{"formula": "monoclinic hafnia", "case": "Y substituting for Hf neighboring Sc substituting for Hf, charge -1, spin 1/2, about C1 symmetry, nucleus: Hf with 7 O at 2.03 to 2.22 Å, 2.22 Å from the atom with the most spin", "xc": "HSE06", "remark": "this charge is never the stable one", "net spin on the atom (in its Voronoi cell) [electrons]": -0.011, "net p spin on the atom (in its PAW sphere) [electrons]": -0.001, "net d spin on the atom (in its PAW sphere) [electrons]": -0.011}
{"formula": "4H-SiC", "sg": "P63mc", "case": "Ti on Si's site next to interstitial N, 4H polytype, charge 0, spin 1/2, on the quasi-cubic site of Si, about Cs symmetry, nucleus: Si with 4 C at 1.85 to 1.90 Å, 4.14 Å from the atom with the most spin, mean of 2 alike", "xc": "DD-PBE0 on HSE06 geometries", "net spin on the atom (in its Voronoi cell) [electrons]": 0.008}